{"compound": "Ba3MgC4N8", "space_group": "R-3m", "method": "r²SCAN", "remark": "doubtful: the cell and its end members may not have kept one structure", "mixing energy relative to MgCN2 and BaCN2 in the R-3m structure [meV/atom]": 79.37}